Simulation summary

| Crystal | Space group | System | Method | Total magnetic moment per atom [μB/atom] |
|---|---|---|---|---|
| Ba2MnMoO6 | Fm-3m, No. 225 | under an applied pressure of 4.5 GPa | LAK | 0.46 |